Simulation summary

F4 Mn1 Na1 (C2/m, no. 12) by r²SCAN+rVV10 -> formation enthalpy -3.0 eV/atom
CsMnO(TeO3) (C2/m) by PBE+U -> formation enthalpy -1.7 eV/atom
Fe6 Ge6 Mg1 (P6/mmm, no. 191) by r²SCAN -> formation enthalpy -0.1 eV/atom
B2 F8 Pb1 (C2, no. 5) by r²SCAN+rVV10 -> formation enthalpy -3.0 eV/atom
Be1 H5 K3 (I4/mcm, no. 140) by r²SCAN+rVV10 -> formation enthalpy -0.4 eV/atom
EuY2Pt2 (R-3) by r²SCAN -> formation enthalpy -1.1 eV/atom
Ag4 Ge1 Te3 (R-3m, no. 166) by PBE -> formation enthalpy 0.0 eV/atom
HfTaN3 (Pnma) by r²SCAN -> formation enthalpy -1.5 eV/atom
Fe1 Na2 O3 (C2/m, no. 12) by r²SCAN -> formation enthalpy -1.7 eV/atom
B1 Eu1 Ir3 (Fd-3m, no. 227) by r²SCAN -> formation enthalpy 0.0 eV/atom
Zr4NiCu (I422) by r²SCAN -> formation enthalpy -0.2 eV/atom
Cs2 F6 Pd1 Zn1 (Fm-3m, no. 225) by r²SCAN+rVV10 -> formation enthalpy -2.5 eV/atom